| crystal | space group | method | DOS near E_F (about ±0.2 eV) [states/eV per atom] |
|---|---|---|---|
| Mo4 Nb3 Ta1 | P4/mmm | WC | 0.584 |